{"compound": "orthorhombic CaVO3", "space_group": "Pnma", "method": "r2SCAN", "smallest principal plasma frequency ħω_p [eV]": 2.04, "ω_p,mid/ω_p,max (principal values)": 0.86, "flat-surface solar absorptance [%]": 70, "daylight transmittance at a film thickness of 10 nm [%]": 93, "Q_LSP (−ε′/ε″) at 633 nm": 0.00, "reflectivity at 633 nm [%]": 11}
{"compound": "GdAl(BO3)2", "space_group": "Ibam", "method": "r2SCAN", "remark": "the magnetic order is undecided", "maximum local moment m_max [μB]": 6.91, "μ_0M [T]": 0.00, "FM stabilisation energy against the most favourable competing order [meV per magnetic atom]": 0.0}